With DFT-PBEsol, we obtain for AsNbO4 (Pna21) (+0.8% uniaxial strain along [001]) a mean atomic volume of 13.2 Å3/atom.
With WC, we obtain for iron cobalt boride (Fe₃CoB₄) (Pm) a mean atomic volume of 7.8 Å3/atom.
Calculations on TaNbSeSTe2 (P3m1) (at 2 GPa) with r2SCAN+D3(BJ) yield a mean atomic volume of 23.0 Å3/atom.
Calculations on aluminum indium nitride (Al₃InN₄) (Cm) (-1.5% uniaxial strain along [010]) with DFT-PBEsol yield a mean atomic volume of 11.5 Å3/atom.